At the HSE06 level, an O self-interstitial paired with an O self-interstitial (O_{i}–O_{i}) in IGZO (InGaZnO4) (#10) (with its cations ordered, net spin 0 μB at charge 0 and 1 μB at charge -1, in a metastable form at charge 0) (remark: it has rearranged away from the named sites; one charge is never the lowest (negative U); the pair isn't bound at some charges) shows a (0/-) charge transition level above the VBM of 2.27 eV and a (0/-) charge transition level below the CBM of 0.75 eV.
According to G0W0 from r²SCAN + r²SCAN relaxation energies, substitutional Rh on the Hf site (RhHf) in t-hafnium oxide (remark: less sure for a partly filled d or f shell; the host's gap may be too narrow; not converged with the cell's size; not checked against measurements) has a (0/-) charge transition level above the VBM of 2.69 eV.
At the HSE06 level, a Fe interstitial (Fe_{i}) in α-alumina (net spin 0 μB at charge +2 and 1 μB at charge +1, in a metastable form at charge +1) (remark: the spin is unsure; a lower electronic state was found) shows a (2+/+) charge transition level above the VBM of 4.97 eV and a (2+/+) charge transition level below the CBM of 3.15 eV.
At the HSE06 level, substitutional S on the N site paired with substitutional Zr on the Al site (SN–ZrAl) in aluminum nitride (AlN) (in its lowest form at each charge) (remark: not checked against measurements) shows a (0/-) charge transition level above the VBM of 5.54 eV, a d(ET − EV)/dp, 0/-1 level of 5 meV/GPa and a shift per unit pressure of the (0/-1) trap depth measured from the conduction band edge, EC − ET of 39 meV/GPa.
According to r²SCAN with HSE06 band edges, a Pd interstitial (Pd_{i}) in zinc-blende cadmium sulfide (#216) (remark: a lower state may be missing; less sure for a partly filled d or f shell) has a (+/0) charge transition level above the VBM of 0.95 eV and a (+/0) charge transition level below the CBM of 1.15 eV.
At the HSE06 level, substitutional Al on the Ge site paired with substitutional Si on the Ge site (AlGe–SiGe) in rutile germanium dioxide (#136) (in its lowest form at each charge) (remark: its two charges lie on unlike sites or axes; not checked against measurements) shows a (0/-) charge transition level above the VBM of 0.39 eV, a d(ET − EV)/dp, 0/-1 level of -5 meV/GPa and a shift per unit pressure of the (0/-1) trap depth measured from the conduction band edge, EC − ET of 58 meV/GPa.
At the r²SCAN+rVV10 level, Zn substituting for Hf in free-standing monolayer 1T-HfS2 (remark: such values missed their lab check) shows a (2+/0) charge transition level above the VBM of -0.01 eV, a (2+/0) charge transition level below the CBM of 1.63 eV, a (+2/0) charge transition level relative to the vacuum level of -6.72 eV, a (0/2-) charge transition level above the VBM of 0.75 eV, a (0/2-) charge transition level below the CBM of 0.88 eV and a (0/-2) charge transition level relative to the vacuum level of -5.96 eV.
According to r2SCAN, La on Zr's site next to a vacancy of O in HfZrO4 (Pc) (on the O site with 1 Hf + 2 Zr neighbours at a mean 2.11 Å, net spin 1 μB at charge 0 and 0 μB at charge -1) (remark: this method missed its lab check) has a (0/-) charge transition level above the VBM of 3.80 eV and a (0/-) charge transition level below the CBM of 0.67 eV.
At the r2SCAN level, a vacancy of Sc in cubic Sc2O3 (Ia-3) (on the Sc site with 6 O neighbours at a mean 2.12 Å, net spin 0 μB at charge -1 and 1 μB at charge -2, in a metastable form at charge -2) (remark: one charge is never the lowest (negative U); this method missed its lab check) shows a (-/2-) charge transition level above the VBM of 1.03 eV and a (-/2-) charge transition level below the CBM of 3.41 eV.
According to r2SCAN, a C interstitial (C_{i}) in monoclinic zirconia (net spin 1 μB at charge -1 and 0 μB at charge -2, in a metastable form at charge -1) (remark: one charge is never the lowest (negative U); this method missed its lab check) has a (-/2-) charge transition level above the VBM of 2.50 eV and a (-/2-) charge transition level below the CBM of 1.65 eV.
According to r2SCAN, an Co atom added to borophosphosilicate glass (3 B : 2 P : 14 Si) (mean over cells' lowest sites) (remark: not checked against measurements; the glass is a bond-switching model) has a (2+/+) charge transition level above the VBM of 1.82 eV, a (+/0) charge transition level above the VBM of 3.42 eV and a (0/-) charge transition level above the VBM of 3.79 eV.
At the r²SCAN with HSE06 band edges + a polaron self-interaction correction level, substitutional Bi on the Si site (BiSi) in silicon carbodiimide nitride (Si2CN4) (#41) (remark: spin-orbit coupling matters here, and is left out; the host's gap may be too narrow; this method missed its lab check) shows a (0/-) charge transition level above the VBM of 2.03 eV and a (0/-) charge transition level below the CBM of 3.75 eV.
At the HSE06 level, substitutional Al on the Si site paired with substitutional Mg on the Si site (AlSi–MgSi) in beta-silicon nitride (in its lowest form at each charge) (remark: the pair may not be bound; not checked against measurements) shows a (-/2-) charge transition level above the VBM of 1.40 eV, a d(ET − EV)/dp, -1/-2 level of 23 meV/GPa and a shift per unit pressure of the (-1/-2) trap depth measured from the conduction band edge, EC − ET of -10 meV/GPa.
In the lab, Ge (Fd-3m) shows a defect level above the valence band of 0.22 eV (for Ni, double acceptor, first ionization). According to r2SCAN, Ni on a lattice site (NiGe) in germanium (Ge) (in its lowest form at each charge) (remark: the spin is unsure) has a (-/2-) charge transition level above the VBM of 0.34 eV, a d(ET − EV)/dp, -1/-2 level of 20 meV/GPa and a shift per unit pressure of the (-1/-2) trap depth measured from the conduction band edge, EC − ET of 26 meV/GPa.
According to DD-r²SCAN, As on the B site (AsB) in cubic boron arsenide (net spin 1 μB at charge +1 and 0 μB at charge 0) has a (+/0) charge transition level above the VBM of 1.28 eV and a (+/0) charge transition level below the CBM of 0.60 eV.
At the DD-RSH-CAM + a hydrogenic model with r²SCAN's band mass level, substitutional Se on the As site (SeAs) in ordered In0.25Al0.75As (#215) (an ordered alloy) (remark: this method missed its lab check) shows a (+/0) charge transition level above the VBM of 2.20 eV and a (+/0) charge transition level below the CBM of 0.06 eV.